DFT results

* the reaction CCCCC* → CCCC* + C* on Si-terminated TaSi2(10-12): harmonic transition-state theory on RPBE//rev-vdW-DF2 (remark: the surface itself rearranges) log10 of the forward rate constant in s⁻¹ at 200 °C -1.8, log10 of the forward rate constant in s⁻¹ at 300 °C 0.8, log10 of the forward rate constant in s⁻¹ at 400 °C 2.6, log₁₀(k_−1/s⁻¹), reverse step, per site with θ = 1 for each reacting adsorbate, T = 300 °C -1.5
* the reaction CH3C(O)2CHC(CH3)O* + O* → CH3C(O)2CHC(CH2)O* + OH* on Mo(111): harmonic transition-state theory on optB88-vdW//rev-vdW-DF2 (remark: the same calculation in rev-vdW-DF2 missed its lab check on barriers) log10(kf/s⁻¹) at 200 °C, per site at unit coverages 7.3, log10(kf/s⁻¹) at 300 °C, per site at unit coverages 8.3, log10(kf/s⁻¹) at 400 °C, per site at unit coverages 8.9, log₁₀(k_−1/s⁻¹), reverse step, per site with θ = 1 for each reacting adsorbate, T = 300 °C 10.5
* reaction NiCp2* + H* → Ni(Cp)* + CpH* on Ni/Si-terminated NiSi(111): harmonic transition-state theory on rev-vdW-DF2 (remark: this method missed its lab check on barriers; the surface itself rearranges; the saddle is only one stage's, and another may be higher; DFT didn't follow the whole path) log10(kf/s⁻¹) at 200 °C, per site at unit coverages -4.6, log10(kf/s⁻¹) at 300 °C, per site at unit coverages -1.6, log10(kf/s⁻¹) at 400 °C, per site at unit coverages 0.6, log₁₀(k_−1/s⁻¹), reverse step, per site with θ = 1 for each reacting adsorbate, T = 300 °C -19.9
* elementary step CH2NH* → CHNH* + H* at the Hf/N-terminated (100) surface of HfN: harmonic transition-state theory on rev-vdW-DF2 (remark: this method missed its lab check on barriers; the program warned about an electronic state) log10 of the forward rate constant in s⁻¹ at 200 °C 6.6, log10 of the forward rate constant in s⁻¹ at 300 °C 7.7, log10 of the forward rate constant in s⁻¹ at 400 °C 8.4, log₁₀(k_−1/s⁻¹), reverse step, per site with θ = 1 for each reacting adsorbate, T = 300 °C 8.2, log10 of the fraction of gas-phase collisions with the surface that lead to reaction at 300 °C 0.0
* RuO(CH2CHCHCH2)(ads) → Ru(CH2CHCHCH2)(ads) + O(ads) on the Ru(10-11) surface: harmonic transition-state theory on RPBE//rev-vdW-DF2 log10 of the forward rate constant in s⁻¹ at 200 °C 10.5, log10 of the forward rate constant in s⁻¹ at 300 °C 11.0, log10 of the forward rate constant in s⁻¹ at 400 °C 11.3, log₁₀(k_−1/s⁻¹), reverse step, per site with θ = 1 for each reacting adsorbate, T = 300 °C 8.3
* reaction Al(CH3)* → Al* + CH3* on Al-terminated RuAl(100): harmonic transition-state theory on rev-vdW-DF2 (remark: this method missed its lab check on barriers) log10 of the forward rate constant in s⁻¹ at 200 °C 10.7, log10 of the forward rate constant in s⁻¹ at 300 °C 11.0, log10 of the forward rate constant in s⁻¹ at 400 °C 11.3, log₁₀(k_−1/s⁻¹), reverse step, per site with θ = 1 for each reacting adsorbate, T = 300 °C 8.8
* NH3(ad) → NH2(ad) + H(ad) on Cp/Rh(111) (Cp precoverage 1.9 × 10¹⁴ cm⁻²), 1.57 nm² cell: harmonic transition-state theory on RPBE//rev-vdW-DF2 log10 of the forward rate constant in s⁻¹ at 200 °C 0.9, log10 of the forward rate constant in s⁻¹ at 300 °C 3.0, log10 of the forward rate constant in s⁻¹ at 400 °C 4.5, log₁₀(k_−1/s⁻¹), reverse step, per site with θ = 1 for each reacting adsorbate, T = 300 °C 4.6, log₁₀ of the reaction probability per gas-surface collision at 300 °C, without blocking by the layer -10.6
* SiHOC(CH3)(CHC(CH3)(O))* → acac* + SiH* on the Si-terminated CoSi2(111) surface, acac: acetylacetonate: harmonic transition-state theory on optB88-vdW//rev-vdW-DF2 (remark: the same calculation in rev-vdW-DF2 missed its lab check on barriers; the barrier may be too low, as DFT didn't follow the whole path) log10 of the forward rate constant in s⁻¹ at 200 °C 2.4, log10 of the forward rate constant in s⁻¹ at 300 °C 4.3, log10 of the forward rate constant in s⁻¹ at 400 °C 5.6, log₁₀(k_−1/s⁻¹), reverse step, per site with θ = 1 for each reacting adsorbate, T = 300 °C 5.9
* elementary step C2H5* → C2H4* + H* at the Al/Sc-terminated (111) surface of Al3Sc: harmonic transition-state theory on optB88-vdW//rev-vdW-DF2 (remark: the same calculation in rev-vdW-DF2 missed its lab check on barriers) log10 of the forward rate constant in s⁻¹ at 200 °C 6.5, log10 of the forward rate constant in s⁻¹ at 300 °C 7.8, log10 of the forward rate constant in s⁻¹ at 400 °C 8.7, log₁₀(k_−1/s⁻¹), reverse step, per site with θ = 1 for each reacting adsorbate, T = 300 °C 6.8
* SiCl2OCH3* → CH3O* + SiCl2* on Si-terminated NbSi2(10-12): harmonic transition-state theory on rev-vdW-DF2 (remark: this method missed its lab check on barriers) log10 of the forward rate constant in s⁻¹ at 200 °C 7.9, log10 of the forward rate constant in s⁻¹ at 300 °C 8.8, log10 of the forward rate constant in s⁻¹ at 400 °C 9.5, log₁₀(k_−1/s⁻¹), reverse step, per site with θ = 1 for each reacting adsorbate, T = 300 °C 9.6
* the reaction CF3C(O)CCOH* → CF3C(O)CCO* + H* on Ir(211): harmonic transition-state theory on optB88-vdW//rev-vdW-DF2 (remark: the same calculation in rev-vdW-DF2 missed its lab check on barriers) log10 of the forward rate constant in s⁻¹ at 200 °C 6.6, log10 of the forward rate constant in s⁻¹ at 300 °C 7.8, log10 of the forward rate constant in s⁻¹ at 400 °C 8.6, log₁₀(k_−1/s⁻¹), reverse step, per site with θ = 1 for each reacting adsorbate, T = 300 °C 2.7, log10 of the fraction of gas-phase collisions with the surface that lead to reaction at 300 °C 0.0
* elementary step CH3NH2* → CH3NH* + H* at the Co/Si-terminated (100) surface of CoSi: harmonic transition-state theory on rev-vdW-DF2 (remark: this method missed its lab check on barriers) log10 of the forward rate constant in s⁻¹ at 200 °C 2.2, log10 of the forward rate constant in s⁻¹ at 300 °C 4.0, log10 of the forward rate constant in s⁻¹ at 400 °C 5.3, log₁₀(k_−1/s⁻¹), reverse step, per site with θ = 1 for each reacting adsorbate, T = 300 °C 3.8, log10 of the fraction of gas-phase collisions with the surface that lead to reaction at 300 °C -0.9
* dissociation step *(CH3)3CNH2 → *CH3C(CH3)CH3 + *NH2 on the (100) facet of TiN terminated by both N and Ti: harmonic transition-state theory on optB88-vdW//rev-vdW-DF2 (remark: the same calculation in rev-vdW-DF2 missed its lab check on barriers) log10 of the forward rate constant in s⁻¹ at 200 °C -1.9, log10 of the forward rate constant in s⁻¹ at 300 °C 1.0, log10 of the forward rate constant in s⁻¹ at 400 °C 3.0, log₁₀(k_−1/s⁻¹), reverse step, per site with θ = 1 for each reacting adsorbate, T = 300 °C 1.6, log10 of the fraction of gas-phase collisions with the surface that lead to reaction at 300 °C -6.3
* the reaction CHCHCHO* + O* → CCHCHO* + OH* on Cu(111): harmonic transition-state theory on RPBE//rev-vdW-DF2 log10(kf/s⁻¹) at 200 °C, per site at unit coverages 3.8, log10(kf/s⁻¹) at 300 °C, per site at unit coverages 5.5, log10(kf/s⁻¹) at 400 °C, per site at unit coverages 6.7, log₁₀(k_−1/s⁻¹), reverse step, per site with θ = 1 for each reacting adsorbate, T = 300 °C 3.5
* CH2NH2(ads) → CHNH2(ads) + H(ads) on the W(110) surface: harmonic transition-state theory on optB88-vdW//rev-vdW-DF2 (remark: the same calculation in rev-vdW-DF2 missed its lab check on barriers) log10 of the forward rate constant in s⁻¹ at 200 °C 8.0, log10 of the forward rate constant in s⁻¹ at 300 °C 8.9, log10 of the forward rate constant in s⁻¹ at 400 °C 9.5, log₁₀(k_−1/s⁻¹), reverse step, per site with θ = 1 for each reacting adsorbate, T = 300 °C 4.9
* reaction Ni(EtCp)2* → Ni(cyclo[C(CHCH3)CHCHCHCH])(EtCp)* + H* on Si-terminated NiSi2(111): harmonic transition-state theory on r2SCAN+rVV10//rev-vdW-DF2 (remark: the same calculation in rev-vdW-DF2 missed its lab check on barriers) log10 of the forward rate constant in s⁻¹ at 200 °C 7.5, log10 of the forward rate constant in s⁻¹ at 300 °C 8.5, log10 of the forward rate constant in s⁻¹ at 400 °C 9.2, log₁₀(k_−1/s⁻¹), reverse step, per site with θ = 1 for each reacting adsorbate, T = 300 °C 4.1, log10 of the fraction of gas-phase collisions with the surface that lead to reaction at 300 °C -0.1
* surface reaction cyclo[CH2CH2CH2CHCH]* → cyclo[CH2CH2CHCHCH]* + H* on a CsCl-type RuSi(110) surface terminated by both Ru and Si: harmonic transition-state theory on RPBE//rev-vdW-DF2 (remark: the reactant is unbound in this method, so this means little) log10 of the forward rate constant in s⁻¹ at 200 °C 2.3, log10 of the forward rate constant in s⁻¹ at 300 °C 4.2, log10 of the forward rate constant in s⁻¹ at 400 °C 5.5
* reaction Ir(Me-amd)* → Ir* + Me-amd* on Al/Ir-terminated IrAl(110), Me-amd: N,N'-dimethylacetamidinate: harmonic transition-state theory on optB88-vdW//rev-vdW-DF2 (remark: the same calculation in rev-vdW-DF2 missed its lab check on barriers) log10 of the forward rate constant in s⁻¹ at 200 °C 6.0, log10 of the forward rate constant in s⁻¹ at 300 °C 6.8, log10 of the forward rate constant in s⁻¹ at 400 °C 7.4, log₁₀(k_−1/s⁻¹), reverse step, per site with θ = 1 for each reacting adsorbate, T = 300 °C 10.3
* dissociation step *CH3CCCCH2 → *CH3CC + *CH2C on the (110) facet of RhAl terminated by both Al and Rh: harmonic transition-state theory on RPBE//rev-vdW-DF2 log10 of the forward rate constant in s⁻¹ at 200 °C -1.6, log10 of the forward rate constant in s⁻¹ at 300 °C 1.1, log10 of the forward rate constant in s⁻¹ at 400 °C 2.9, log₁₀(k_−1/s⁻¹), reverse step, per site with θ = 1 for each reacting adsorbate, T = 300 °C 5.2
* reaction P2* → 2 P* on Si-terminated MnP-type RhSi(011) (axes b < a < c): harmonic transition-state theory on RPBE//rev-vdW-DF2 log10 of the forward rate constant in s⁻¹ at 200 °C 10.1, log10 of the forward rate constant in s⁻¹ at 300 °C 10.6, log10 of the forward rate constant in s⁻¹ at 400 °C 11.0, log₁₀(k_−1/s⁻¹), reverse step, per site with θ = 1 for each reacting adsorbate, T = 300 °C 7.9
* CHNH2(ads) → CNH2(ads) + H(ads) on Si-terminated C54-phase TiSi2(111): harmonic transition-state theory on rev-vdW-DF2 (remark: this method missed its lab check on barriers) log10 of the forward rate constant in s⁻¹ at 200 °C 6.0, log10 of the forward rate constant in s⁻¹ at 300 °C 7.3, log10 of the forward rate constant in s⁻¹ at 400 °C 8.3, log₁₀(k_−1/s⁻¹), reverse step, per site with θ = 1 for each reacting adsorbate, T = 300 °C 9.1
* reaction MoH(NH2)Cp2* → Mo(NH2)Cp2* + H* on Mo/N-terminated β-Mo2N(001): harmonic transition-state theory on r2SCAN+rVV10//rev-vdW-DF2 (remark: the same calculation in rev-vdW-DF2 missed its lab check on barriers) log10 of the forward rate constant in s⁻¹ at 200 °C 8.7, log10 of the forward rate constant in s⁻¹ at 300 °C 9.5, log10 of the forward rate constant in s⁻¹ at 400 °C 10.0, log₁₀(k_−1/s⁻¹), reverse step, per site with θ = 1 for each reacting adsorbate, T = 300 °C 10.2
* MoCl2* → MoCl* + Cl* on the Si-terminated tetragonal MoSi2(112) surface: harmonic transition-state theory on RPBE//rev-vdW-DF2 log10 of the forward rate constant in s⁻¹ at 200 °C 5.4, log10 of the forward rate constant in s⁻¹ at 300 °C 6.7, log10 of the forward rate constant in s⁻¹ at 400 °C 7.6, log₁₀(k_−1/s⁻¹), reverse step, per site with θ = 1 for each reacting adsorbate, T = 300 °C 2.7
* the reaction SiBr2I* → SiBr2* + I* on Si-terminated tetragonal WSi2(112): harmonic transition-state theory on r2SCAN+rVV10//rev-vdW-DF2 (remark: the same calculation in rev-vdW-DF2 missed its lab check on barriers) log10 of the forward rate constant in s⁻¹ at 200 °C 11.3, log10 of the forward rate constant in s⁻¹ at 300 °C 11.5, log10 of the forward rate constant in s⁻¹ at 400 °C 11.7, log₁₀(k_−1/s⁻¹), reverse step, per site with θ = 1 for each reacting adsorbate, T = 300 °C 6.3